[DFT (r2SCAN)] CaRh₂Ge₂ (I4/mmm): reflectivity at 450 nm = 40 %, reflectivity at 550 nm = 45 %, reflectivity at 633 nm = 51 %, reflectivity at 650 nm = 51 %
[DFT (r2SCAN)] Y₂Mg₂Ru (I4/mmm): reflectivity at 450 nm = 58 %, reflectivity at 550 nm = 59 %, reflectivity at 633 nm = 60 %, reflectivity at 650 nm = 61 %
[DFT (r2SCAN)] Pd₂Cu₃Ag (P4/mmm): reflectivity at 450 nm = 55 %, reflectivity at 550 nm = 62 %, reflectivity at 633 nm = 65 %, reflectivity at 650 nm = 65 %
[DFT (r2SCAN)] Rh₅IrS₈ (F4̄3m): reflectivity at 450 nm = 47 %, reflectivity at 550 nm = 48 %, reflectivity at 633 nm = 49 %, reflectivity at 650 nm = 48 %
[DFT (r2SCAN)] LaMg₁₁Rh (C2/m): reflectivity at 450 nm = 62 %, reflectivity at 550 nm = 68 %, reflectivity at 633 nm = 71 %, reflectivity at 650 nm = 71 %
[r2SCAN+rVV10] Sr₂PdZn (R3m): reflectivity at 450 nm = 49 %, reflectivity at 550 nm = 60 %, reflectivity at 633 nm = 66 %, reflectivity at 650 nm = 67 %
[DFT (r2SCAN)] YbMgF4 (C2/c): reflectivity at 450 nm = 6 %, reflectivity at 550 nm = 6 %, reflectivity at 633 nm = 6 %, reflectivity at 650 nm = 6 %
[DFT (r2SCAN)] Ba₃Ga₂Al₃ (Cmcm): reflectivity at 450 nm = 50 %, reflectivity at 550 nm = 48 %, reflectivity at 633 nm = 46 %, reflectivity at 650 nm = 45 %